Calculated properties

Q: What does DFT-r2SCAN give for the (11-20) surface of AlBiS2 (R-3m) (8.7 Å film)?
A: The density of states within about 0.2 eV of the Fermi level is 0.214 states/eV per atom.

Q: What does DFT-PBEsol give for a (001)-oriented Ni2PtCo3 surface (I4_1/amd) (t_film = 5.3 Å) (remark: doubtful)?
A: The magnetic moment is 1.29 μB per atom.

Q: What does DFT-PBEsol give for Cs substituting for Ba in Ba2Mg3Ag (R-3m) (1 in 8)?
A: The density of states within about 0.4 eV of the Fermi level is 0.847 states/eV per atom.

Task: estimate the PBEsol+DMFT result for a (001)-cut slab of Ga2Ni8Sb (around 11 Å in thickness, indices relative to the ordered structure's axes, outermost Ni exchanged for Pt).
Answer: largest lasting moment of a d shell in the paramagnet 0.208 μB, largest instantaneous moment of a d shell 0.999 μB and mass enhancement of the quasiparticles 1.537

Q: What does r2SCAN+SOC give for Pd6Ge2Sb (P-62m) (remark: doubtful: it includes the strain energy of another functional's geometry)?
A: The formation energy is -0.46 eV per atom.

Q: What does PET-MAD-S 1.6 (machine-learned potential) give for ZrRhCuSi2 (I-4m2)?
A: The bulk modulus is 172 GPa.

Q: What does DFT-r2SCAN give for the (110) surface of LaY5Al4 (P4/mmm) (7.5 Å film) (remark: doubtful: the cell's symmetry or starting geometry may have kept it from a lower structure)?
A: The work function is 3.38 eV.

Q: What does r2SCAN+D4 give for a (100)-oriented Cu9Ag surface (C2/m) (t_film = 8.1 Å)?
A: The calculated band gap is 0.00 eV.

Task: estimate the PET-OMat-S+D3(BJ) (machine-learned potential) result for In4AgCuAs2Te4 (C222).
Answer: bulk modulus 49 GPa

Task: estimate the DFT-r2SCAN result for a (110) film of Ti3Te4 (about 7 Å thick, with Se for the outermost Te) (remark: doubtful).
Answer: work function 4.54 eV

Q: What does DFT-HSE06 give for a (110)-oriented CuPt2Co surface (P4/mmm) (t_film = 7.6 Å) (remark: doubtful: the cells may be in different spin or electronic states, so their differences needn't come from the stated change)?
A: The magnetic moment is 0.76 μB per atom.

Task: estimate the DFT-PBEsol result for ScZr5Ru4 (P4/mmm).
Answer: formation energy -0.47 eV per atom

Task: estimate the DFT-PBEsol result for a (100)-oriented InRh2Zr2 surface (P4/mbm) (t_film = 3.7 Å).
Answer: work function 3.65 eV

Q: What does r2SCAN+SOC give for a Sb atom occupying a Bi lattice site in a sheet of BiPd5Se2 (1 out of 4)?
A: The work function is 4.94 eV.

Task: estimate the OFR2 result for a neutral Ta-on-Sn antisite defect in SnTaTi2 (P4_2/mmc) (32-atom simulation cell, with respect to the elemental phases) (remark: doubtful: it includes the strain energy of another functional's geometry).
Answer: formation energy 0.25 eV

Task: estimate the DFT-PBEsol result for SnAs (I4mm).
Answer: density of states within about 0.2 eV of the Fermi level 0.278 states/eV per atom and mean Fermi velocity 13.12 10⁵ m/s

Q: What does DFT-PBEsol give for BiRhS (P2_13)?
A: The onset of strong absorption (10 per μm) is 0.972 eV, the reflectance at 589 nm is 51.38 %, the refractive index at 589 nm is 3.771, the extinction coefficient at 589 nm is 2.875, the refractive index at 193 nm is 1.594 and the extinction coefficient at 193 nm is 1.759.

Task: estimate the DFT-HSE06 result for a Cl atom occupying a S lattice site (site 1 of 2) in InPS2Se2 (P1) (1 out of 12).
Answer: lattice constant a 5.917 Å, lattice constant b 6.036 Å, lattice constant c 6.212 Å and change in volume per atom 2.036 %

Q: What does DFT-r2SCAN give for a (10-11)-oriented Nb5Ta2 surface (R-3m) (t_film = 7.9 Å)?
A: The calculated band gap is 0.00 eV.

Q: What does DFT-PBEsol give for a neutral Au-on-Li antisite (next to 4 Ge and 4 Li) in Li2AuGe (F-43m) (32-atom cell, from the pure elements)?
A: The formation energy is 0.97 eV.

Task: estimate the DFT-PBEsol result for BiMgCa (I4/mmm).
Answer: volume 27.6 Å³ per atom

Task: estimate the DFT-HSE06 result for a (100)-oriented RaI4 surface (P-1) (t_film = 17.4 Å).
Answer: calculated smallest direct gap 2.514 eV

Task: estimate the r2SCAN+rVV10 result for a (100)-oriented Ga2Ni2Ba surface (I4/mmm) (t_film = 4.2 Å).
Answer: surface energy 0.96 J/m²

Q: What does r2SCAN+SOC give for a (100)-oriented Zn4LaMg2 surface (I4/mmm) (t_film = 3.5 Å)?
A: The density of states within about 0.2 eV of the Fermi level is 0.864 states/eV per atom.